formula	symmetry	case	functional	remark	result
KAu2PSe4	I222	-	SevenNet-l3i5 (machine-learned potential)	-	formation energy -0.36 eV per atom
tetragonal Sc4Pd4SnPb	P4/mnc	-	SOGGA11	doubtful: it includes the strain energy of another functional's geometry	formation energy -0.89 eV per atom
orthorhombic LiNaBi2Te4	Imma	Imma configuration, 46% heteroatomic pairs	SevenNet-l3i5 (machine-learned potential)	-	volume 31.9 Å³ per atom
monoclinic Rb2TeBr2Cl2I2	C2/m	-1.5% uniaxial strain parallel to [010]	GW (G0W0@PBEsol)	-	calculated smallest direct gap 3.628 eV
trigonal dimolybdenum carbide	P-31m	-	SevenNet-l3i5 (machine-learned potential)	-	volume 12.6 Å³ per atom
Nb4Al	Fmmm	+1.5% uniaxial strain along [001]	r2SCAN	-	lattice constant a 3.386 Å; lattice constant b 4.427 Å; lattice constant c 23.54 Å; density 7.505 g/cm³; mean distance to the nearest neighbour 2.787 Å; shortest distance from Nb to its first shell of neighbours 2.787 Å
HgCd2SSe2	Cm	-	PET-OMat-S+D3(BJ) (machine-learned potential)	without LO-TO splitting	highest zone-center phonon 262 cm⁻¹
Sn3Cd3Se2Te4	Cm	-	LDA	-	density of states within about 0.4 eV of the Fermi level 0.215 states/eV per atom
orthorhombic ZrNbAg6	Amm2	-	HSE06	-	calculated band gap 0.00 eV
rhombohedral TaMoSi2	R-3m	-	PET-MAD-S 1.6 (machine-learned potential)	without LO-TO splitting	highest zone-center phonon 368 cm⁻¹
SiH2Br2	C2/c	-	r²SCAN+D3(BJ)	-	hole mass (harmonic mean over directions) 2.822 m_e
tetragonal La6Sn3O2	I4/mmm	-	MACE-MPA-0 (machine-learned potential)	-	shear modulus (Hill average) 22.96 GPa; Young's modulus (Hill average) 59.90 GPa; elastic constant C11 75.78 GPa; elastic constant C12 45.51 GPa; elastic constant C13 31.53 GPa; elastic constant C33 90.83 GPa